Computed values

## Al4 Co3 Pt1 (#146)
PBEsol+DMFT results
highest long-lived on-site d-electron moment in the paramagnetic (PM) phase: 0.315 Bohr magnetons
maximum short-time (τ = 0) d-shell moment: 1.374 Bohr magnetons
quasiparticle mass enhancement: 1.545

## Fe6In2B (P-62m)
PBEsol+DMFT results
highest long-lived on-site d-electron moment in the paramagnetic (PM) phase: 1.935 Bohr magnetons
maximum short-time (τ = 0) d-shell moment: 2.381 Bohr magnetons

## Fe1 La2 Li1 O6 (#148), substitutional silver on the lithium site (AgLi), sublattice concentration 1/4
PBEsol+DMFT results
remark: not the ground state
highest long-lived on-site d-electron moment in the paramagnetic (PM) phase: 2.953 Bohr magnetons
maximum short-time (τ = 0) d-shell moment: 3.203 Bohr magnetons

## cupric selenate (CuSeO4) (#15), substitutional tantalum on the selenium site (TaSe), sublattice concentration 1/6
PBEsol+DMFT results
highest long-lived on-site d-electron moment in the paramagnetic (PM) phase: 0.852 Bohr magnetons
maximum short-time (τ = 0) d-shell moment: 0.940 Bohr magnetons

## Ca1 P1 Pd1 (#38)
PBEsol+DMFT results
highest long-lived on-site d-electron moment in the paramagnetic (PM) phase: 0.039 Bohr magnetons
maximum short-time (τ = 0) d-shell moment: 0.681 Bohr magnetons
quasiparticle mass enhancement: 1.015

## titanium(IV) oxide-II (#60)
PBEsol+DMFT results
highest long-lived on-site d-electron moment in the paramagnetic (PM) phase: 0.000 Bohr magnetons
maximum short-time (τ = 0) d-shell moment: 1.156 Bohr magnetons

## Ag1 V2 Zr3 (#123)
PBEsol+DMFT results
highest long-lived on-site d-electron moment in the paramagnetic (PM) phase: 1.168 Bohr magnetons
maximum short-time (τ = 0) d-shell moment: 2.210 Bohr magnetons
quasiparticle mass enhancement: 1.873

## MoMn2Co (Fm-3m), neutral Co-on-Mn antisite, 32-atom cell
PBEsol+DMFT results
highest long-lived on-site d-electron moment in the paramagnetic (PM) phase: 1.627 Bohr magnetons
maximum short-time (τ = 0) d-shell moment: 2.496 Bohr magnetons

## TiNbF6 (Fm-3m), neutral Ti-on-Nb antisite, 32-atom cell
PBEsol+DMFT results
highest long-lived on-site d-electron moment in the paramagnetic (PM) phase: 1.883 Bohr magnetons
maximum short-time (τ = 0) d-shell moment: 2.044 Bohr magnetons

## Cr5 Mg1 Se8 (#119)
PBEsol+DMFT results
highest long-lived on-site d-electron moment in the paramagnetic (PM) phase: 4.120 Bohr magnetons
maximum short-time (τ = 0) d-shell moment: 4.239 Bohr magnetons

## tetragonal Nb4N3, substitutional cobalt on the niobium site (CoNb) (4-fold site), x_Co = 5%
PBEsol+DMFT results
highest long-lived on-site d-electron moment in the paramagnetic (PM) phase: 1.120 Bohr magnetons
maximum short-time (τ = 0) d-shell moment: 1.648 Bohr magnetons

## 1T-vanadium(IV) sulfide (#164), substitutional antimony on the vanadium site (Sb_V), sublattice concentration 1/9
PBEsol+DMFT results
highest long-lived on-site d-electron moment in the paramagnetic (PM) phase: 0.593 Bohr magnetons
maximum short-time (τ = 0) d-shell moment: 1.912 Bohr magnetons